{"compound": "step in which adsorbed Al(C₂H₅)₃Br and adsorbed TiBr₃ react to give adsorbed Al(C₂H₅)₂Br and adsorbed Ti(C₂H₅)Br₃ on Al-terminated Al₃Ti(110)", "method": "r²SCAN+rVV10//rev-vdW-DF2", "remark": "the same calculation in rev-vdW-DF2 missed its lab check; may include the slab's own magnetism; the program warned about an electronic state; the barrier may be too low, as DFT didn't follow the whole path; a reactant or product has no intact minimum", "E_a relative to separately adsorbed reactants [eV]": 0.53}
{"compound": "the reaction H2O* + I* → HI* + OH* on Rh(111)", "method": "r²SCAN+rVV10//rev-vdW-DF2", "remark": "the same calculation in rev-vdW-DF2 missed its lab check; the slab's lower magnetic state isn't used; the top lies below the separated reactants or products", "E_a relative to separately adsorbed reactants [eV]": 2.08}
{"compound": "reaction Ru(chd)(CO)3* + O* → Ru(cyclo[CH2CHCHCHCHCH])(CO)3* + OH* on Ru(10-11)", "system": "chd: 1,3-cyclohexadiene", "method": "rev-vdW-DF2", "remark": "this method missed its lab check; a lower path, on which other bonds change too, may exist", "E_a relative to separately adsorbed reactants [eV]": 1.55}
{"compound": "reaction CHCHC(CHC)CHCH* + O* → CHCHC(CHC)CHC* + OH* on the Co(0001) surface", "method": "optB88-vdW//rev-vdW-DF2", "remark": "the same calculation in rev-vdW-DF2 missed its lab check", "E_a relative to separately adsorbed reactants [eV]": 1.33}
{"compound": "reaction MoO(OH)* + H* → MoO* + H₂O* on the Mo(111) surface", "method": "optB88-vdW//rev-vdW-DF2", "remark": "the same calculation in rev-vdW-DF2 missed its lab check; the saddle is only one stage's, and another may be higher; DFT didn't follow the whole path", "E_a relative to separately adsorbed reactants [eV]": 2.00}
{"compound": "reaction CH₃N(C)CH₂C* + O* → CH₃N(C)CHC* + OH* on the Ni(111) surface", "method": "rev-vdW-DF2", "remark": "this method missed its lab check", "E_a relative to separately adsorbed reactants [eV]": 1.08}
{"compound": "surface reaction AlH(CH₃)₂Cl(ads) + NiCl(ads) → Al(CH₃)₂Cl(ads) + NiHCl(ads) on Al/Ni-terminated NiAl(110)", "method": "rev-vdW-DF2", "remark": "this method missed its lab check; only an estimate, as no saddle converged", "E_a relative to separately adsorbed reactants [eV]": 0.07}
{"compound": "reaction Ir(CH₂CHCH₂)₂* + O* → Ir(CH₂CHCH₂)(CH₂CCH₂)* + OH* on the Ir(211) surface", "method": "optB88-vdW//rev-vdW-DF2", "remark": "the same calculation in rev-vdW-DF2 missed its lab check", "E_a relative to separately adsorbed reactants [eV]": 1.72}
{"compound": "step in which adsorbed TaBr₅ and adsorbed AlH₃ react to give adsorbed AlH₃Br and adsorbed TaBr₄ on Al-terminated Al₃Ta(110)", "method": "rev-vdW-DF2", "remark": "this method missed its lab check", "E_a relative to separately adsorbed reactants [eV]": 0.84}
{"compound": "Ir(CH₂CHCH₂)* + H* → Ir* + CH₃CHCH₂* on IrAl(110) (mixed Al/Ir termination)", "method": "r²SCAN+rVV10//rev-vdW-DF2", "remark": "the same calculation in rev-vdW-DF2 missed its lab check; a much lower path may exist", "E_a relative to separately adsorbed reactants [eV]": 1.44}
{"compound": "the reaction Ta(N(CH3)2)5* + H* → Ta(N(CH3)2)4* + HN(CH3)2* on Si-terminated TaSi2(10-12)", "method": "optB88-vdW//rev-vdW-DF2", "remark": "the same calculation in rev-vdW-DF2 missed its lab check; the saddle is only one stage's, and another may be higher; DFT didn't follow the whole path", "E_a relative to separately adsorbed reactants [eV]": 0.56}
{"compound": "reaction Ni(iPr-amd)2* + H* → Ni(iPr-amd)* + HiPr-amd* on Ni-terminated δ-Ni2Si(100) (axes b < a < c)", "system": "HiPr-amd: N,N'-diisopropylacetamidine, iPr-amd: N,N'-diisopropylacetamidinate", "method": "rev-vdW-DF2", "remark": "this method missed its lab check; only an estimate, as no saddle converged", "E_a relative to separately adsorbed reactants [eV]": 1.33}
{"compound": "conversion of Mo(NH)Cl* and H* to Mo(NH)* and HCl* on the mixed Mo–N termination of β-Mo₂N(001)", "method": "r²SCAN+rVV10//rev-vdW-DF2", "remark": "the same calculation in rev-vdW-DF2 missed its lab check; the program warned about an electronic state; probably too high; only an estimate, as no saddle converged", "E_a relative to separately adsorbed reactants [eV]": 3.09}
{"compound": "elementary step NH₃(ads) + Br(ads) → NH₂(ads) + HBr(ads) on tetragonal MoSi₂(112) with Si termination", "method": "r²SCAN+rVV10//rev-vdW-DF2", "remark": "the same calculation in rev-vdW-DF2 missed its lab check; a lower minimum lies just before the saddle", "E_a relative to separately adsorbed reactants [eV]": 1.38}
{"compound": "reaction C₂H₅* + O* → CH₃CH* + OH* on the Cu(111) surface", "method": "RPBE//rev-vdW-DF2", "E_a relative to separately adsorbed reactants [eV]": 1.14}
{"compound": "the reaction TiF* + H* → Ti* + HF* on Al-terminated γ-TiAl(110)", "method": "RPBE//rev-vdW-DF2", "remark": "may include the slab's own magnetism; the saddle is only one stage's, and another may be higher; DFT didn't follow the whole path", "E_a relative to separately adsorbed reactants [eV]": 2.37}